Calculated properties

Calculations on Zn₂HfO₄ (space group C2/m, #12) with r2SCAN meta-GGA yield a frequency ω of the strongest infrared-active mode of 296 cm-1, an IIR of the strongest band of 1880 km/mol, an infrared intensity sum of 5323 km/mol and a highest LO frequency of the IR-active modes of 712 cm-1.

With r2SCAN meta-GGA, we obtain for luzonite-type InGa₃N₄ a total (electronic + ionic) dielectric constant of 11.0.

Calculations on mobile electrons in Mg₆ZrS₈ (space group Fm-3m, #225) with HSE06+SOC yield an absolute Seebeck coefficient S(T = 300 K) at doping level N = 1e+18 cm⁻³ of -663 μV/K, an absolute Seebeck coefficient S(T = 300 K) at doping level N = 1e+19 cm⁻³ of -465 μV/K, an absolute Seebeck coefficient S(T = 300 K) at doping level N = 1e+20 cm⁻³ of -268 μV/K and an absolute Seebeck coefficient S(T = 300 K) at doping level N = 1e+21 cm⁻³ of -87 μV/K.

With r2SCAN meta-GGA, we obtain for LaPdAu₁₁ (space group C2/m, #12) a per cent change in a-axis length for a unit-cell volume change of 1 per cent of 0.44, a percentage b-axis strain at 1% volumetric strain of 0.39 and a linear strain along c (%) per 1% increase in volume of 0.18.

With HSE06+SOC, we obtain for holes in BiAlO₃ (space group R3m, #160) an absolute Seebeck coefficient S(T = 900 K) at doping level N = 1e+18 cm⁻³ of 849 μV/K, an absolute Seebeck coefficient S(T = 900 K) at doping level N = 1e+19 cm⁻³ of 651 μV/K, an absolute Seebeck coefficient S(T = 900 K) at doping level N = 1e+20 cm⁻³ of 453 μV/K and an absolute Seebeck coefficient S(T = 900 K) at doping level N = 1e+21 cm⁻³ of 263 μV/K.

With r2SCAN meta-GGA, we obtain for TiCu2P (space group I41/amd) a ρa(300 K) of 35 μΩ·cm and a c-axis resistivity at 300 K of 51 μΩ·cm.

Calculations on MoF3 (space group Pm-3m) with r2SCAN+U and HSE06 yield a highest LO frequency of the IR-active modes of 652 cm-1.

Calculations on CeCr(BO₃)₂ (space group R-3, #148) with r2SCAN+U yield a constant-volume specific heat (Cv, 298 K) of 0.509 J g⁻¹ K⁻¹.

With HSE06+SOC, we obtain for mobile electrons in Sr₆SeS₅ (space group C2/m, #12) an absolute Seebeck coefficient S(T = 900 K) at doping level N = 1e+18 cm⁻³ of -634 μV/K, an absolute Seebeck coefficient S(T = 900 K) at doping level N = 1e+19 cm⁻³ of -436 μV/K, an absolute Seebeck coefficient S(T = 900 K) at doping level N = 1e+20 cm⁻³ of -243 μV/K and an absolute Seebeck coefficient S(T = 900 K) at doping level N = 1e+21 cm⁻³ of -81 μV/K.

With r2SCAN meta-GGA, we obtain for Sr₅Ge₃ (space group I4/mcm, #140) a pressure coefficient of the highest-frequency mode of 8.0 cm-1/GPa, a Gruneisen parameter of the highest phonon mode of 1.29, a min. Grüneisen γ (modes ≥ 50 cm-1) of 0.1 and a modulus of volume elasticity of 32 GPa.

With r2SCAN meta-GGA, we obtain for CaNb2O3(PO4)2 (space group C2/c) a F_vib(50 K) of 85 meV/atom, a F_vib(100 K) of 84 meV/atom, a F_vib(200 K) of 76 meV/atom, a F_vib(298 K) of 62 meV/atom, a F_vib(600 K) of -14 meV/atom and a F_vib(1000 K) of -168 meV/atom.

With r2SCAN meta-GGA, we obtain for SrBi₃CuS₆ (space group Pmc2₁, #26) (at 300 K) a phonon thermal conductivity along the a axis of 1.3 W/m·K, a lattice thermal conductivity along the b axis of 0.75 W/m·K and a c-axis lattice thermal conductivity of 0.57 W/m·K.